Simulation summary

Within LAK on r2SCAN geometries, a Ga atom (bonded to 4 O; 3.63 Å from the defect) at interstitial H (charge +1; as a hydroxyl; nearest metals Ga at 2.3 Å, Ga at 2.4 Å, Ga at 2.4 Å, Ga at 2.5 Å and Ga at 2.9 Å) in Ga2O3 in the amorphous state (remark: such values missed their lab check; a learned potential made the glass) is found to have a NQCC C_Q for Ga-71 of 20.9 MHz.
A Ga atom (bonded to 4 O; to 5 O without the defect; 3.06 Å from the defect) at an O vacancy (charge +2; the missing O was bonded to 1 In and 2 Ga; nearest metals Ga at 2.1 Å, Ga at 2.3 Å, In at 2.4 Å, Ga at 3.1 Å and Ga at 3.2 Å) in amorphous indium gallium oxide with an atomic In:Ga ratio of 1:5 was studied in LAK on r2SCAN geometries (remark: such values missed their lab check; a learned potential made the glass; includes a lasting rearrangement of the glass), where its NQCC C_Q for Ga-71 equals 16.2 MHz.
A Ga atom (with a share of the trapped electrons; neighbours O at 1.94, 1.97 and 2.06 Å; nearest metal Zn at 2.44 Å; 3.0 Å from the defect) at interstitial H (charge -1; as a hydroxyl; nearest metals Ga at 2.4 Å, Zn at 2.7 Å, Ga at 2.7 Å, Ga at 3.0 Å and Zn at 3.1 Å) in amorphous Ga-Zn oxide (Ga:Zn = 2:1) was studied in HSE06 on r2SCAN geometries (remark: such values missed their lab check; a learned potential made the glass; metals trap two of the electrons), where its NQCC C_Q for Ga-71 equals -24.9 MHz and its asymmetry η_Q of the quadrupole coupling tensor equals 0.78.
Within LAK on r2SCAN geometries, a Ga atom (bonded to 4 O; 3.33 Å from the defect) at an O vacancy holding two H (charge 0; as two H on metals; the missing O was bonded to 2 Ga and 1 Zn; nearest metals Ga at 1.7 Å, Ga at 1.9 Å, Zn at 2.0 Å, Ga at 3.0 Å and Ga at 3.2 Å) in amorphous gallium zinc oxide with an atomic Ga:Zn ratio of 5:1 (remark: such values missed their lab check; a learned potential made the glass) is found to have a NQCC C_Q for Ga-71 of 21.4 MHz.